[DFT (r2SCAN)] Pd4In3Al (space group P4/mmm), (110) surface, 4.4 Å film (remark: doubtful): density of states N(E) averaged over approximately EF ± 0.2 eV = 0.429 states/eV per atom
[optPBE-vdW] Co7Ga3 (space group C2/m), (110) surface, 7.6 Å film: density of states N(E) averaged over approximately EF ± 0.2 eV = 1.140 states/eV per atom, spin polarization P close to the Fermi level = -60.64 %, largest local magnetic moment (spin contribution) = 1.744 μ_B